DFT results

We ran MEAM (force field) on Fe5Co2Ni (R3m) and found that its isotropic shear modulus μ (Hill approximation) is 71.15 GPa, its Young's modulus (Voigt–Reuss–Hill average) is 190.2 GPa, its elastic stiffness c11 is 329.1 GPa, its elastic stiffness c12 is 141.0 GPa, its elastic stiffness c13 is 107.4 GPa and its elastic stiffness c33 is 378.8 GPa.